We ran PET-MAD on a (111)-oriented surface of gamma′-trinickel aluminide and found that its adsorption energy of whole H2O by a learned potential, which relaxed the structures is -0.39 eV.